- AlBN₂ (R3m), (112̄0) surface, 7.1 Å film: LAK theoretical E_g (direct) 2.724 eV
- MgBiS₂Br, (100) slab, about 13 Å thick (on the ordered crystal's own axes), with Sb for the outermost Bi: HISS theoretical E_g (direct) 2.340 eV
- Li2O (Fm-3m), (311) surface, 5.5 Å film: LDA theoretical E_g (direct) 2.400 eV
- RbNa₂Bi (Fm3̄m), (110) surface, 14.1 Å film: HSE theoretical E_g (direct) 0.255 eV
- Ca2SiO4 (C2/c), (001) surface, 11.9 Å film: MVS theoretical E_g (direct) 5.079 eV
- YWO₄ (C2/c), (010) surface, 10.9 Å film: HISS (remark: doubtful) theoretical E_g (direct) 0.605 eV
- CdGeN2 (I-42d), (110) surface, 8.6 Å film: HSE theoretical E_g (direct) 2.112 eV
- Cd3Se2Te (Cc), (010) surface, 7.6 Å film: HSE theoretical E_g (direct) 2.119 eV
- Ra₂ZrO₄ (I4/mmm), (001) surface, 13.8 Å film: HISS theoretical E_g (direct) 4.300 eV
- Sr₂CdO₃ (P3̄m1), (112̄0) surface, 10.6 Å film: GGA-PBEsol theoretical E_g (direct) 1.612 eV
- Sc₂Te₃ (R3̄), (112̄0) surface, 10.6 Å film: HISS theoretical E_g (direct) 1.600 eV
- Te₂SeO₇ (Pmn2₁): MS-B86bl theoretical E_g (direct) 3.529 eV
- CsClF₆ (R3̄m), (112̄0) surface, 14.3 Å film: HSE theoretical E_g (direct) 4.104 eV
- ordered AgCl₀.₅Br₀.₅ (Fmm2), (010) surface, 17.7 Å film: r²SCAN theoretical E_g (direct) 1.972 eV
- Mg₂SiO₄ (Fddd), (010) surface, 7.0 Å film: optB88-vdW theoretical E_g (direct) 3.440 eV [lab value: bulk Mg2SiO4 (forsterite, Pnma): band gap 8.4 eV (single crystal)]
- K2S2O5 (P21/m), (010) surface, 12.3 Å film: GGA-PBEsol theoretical E_g (direct) 3.083 eV